Computed values

We ran r2SCAN on Li incorporated on the Zr sublattice (Li_Zr) in m-ZrO₂ (charge -1, atom: Zr with 6 O at 2.05 to 2.23 Å, 3.7 Å from the defect) and found that its Bader charge of Zr (ground state) is 2.62 e and its change in the Bader charge of Zr (from the perfect crystal) is -0.04 e.